Calculated properties

Formula	Space group	Theory	Compression modulus [GPa]
FN2Sr2	C2/c, no. 15	PET-MAD-S 1.6 (machine-learned potential)	52
HgMg2S4Zn	P3m1, no. 156	PET-OMat-S (machine-learned potential)	56
GeLaZn	Imma, no. 74	MACE-MPA-0 (machine-learned potential)	62
Ru6TaW	P4/mmm, no. 123	PET-OMAD-S (machine-learned potential)	297
CuMg2Zr	P4/mmm, no. 123	EAM (force field)	98
InGa3S2Se4	P1	DFT (PBEsol)	30
MoRu4Ti3	P4/mmm, no. 123	PET-OMat-S (machine-learned potential)	221
Au2AgAl	P4/mmm	HISS	124